Computed values

Crystal  Symmetry  Case  Theory  Remark  Result
hexagonal Au<sub>2</sub>TeY<sub>2</sub>  #187  -  DFT (r2SCAN)  -  lowest Γ-point phonon frequency excluding acoustic modes (imaginary reported as negative) 40.29 cm-1
Rb2PdOSe  Imm2  +1.8% shear strain between [010] and [001]  PET-OMat-S (machine-learned potential)  -  lowest Γ-point phonon frequency excluding acoustic modes (imaginary reported as negative) 44.73 cm-1
monoclinic As<sub>3</sub>At<sub>3</sub>Ca<sub>5</sub>Sr  #8  under 6 GPa  DFT (PBEsol)  -  lowest Γ-point phonon frequency excluding acoustic modes (imaginary reported as negative) 56.32 cm-1; average ε<sub>∞</sub> 7.721; mean long-wavelength refractive index 2.779
orthorhombic In<sub>4</sub>Sr<sub>3</sub>  #71  -  DFT (PBEsol)  doubtful: it relaxed to a cell whose proportions differ from the given one's by over 8%  lowest Γ-point phonon frequency excluding acoustic modes (imaginary reported as negative) 40.14 cm-1